pristine Al(111), surface Al atom (bonded to 8 Al, and to Si of the adsorbate; 0.1 Å above the adsorbate-free surface's top heavy atom; one of 2 alike) beside the adsorbed product of the step SiH2Cl* → SiH2* + Cl* (earlier: SiH2Cl2 dissociates at its bond to Cl), coverage 0.91 per nm²
functional: r²SCAN+rVV10
remark: the product may have lower forms
smallest bond length d(Al–Al): 2.71 angstrom
longest Al–Al bond length: 2.96 angstrom
substrate–adsorbate bond distance d(Al–Si): 2.47 angstrom